## 4H-carborundum in No. 186, Ti_Si–F_i, polytype: 4H, site: Si (k), charge: 0, electron spin: 1/2, symmetry: ~Cs
DD-PBE0 on HSE06 geometries results
remark: this charge is never the stable one
net unpaired spin on all carbon atoms combined: 0.18 electrons
net unpaired spin on all fluorine atoms combined: 0.02 electrons
net unpaired spin on all silicon atoms combined: 0.20 electrons
net unpaired spin on all titanium atoms combined: 0.60 electrons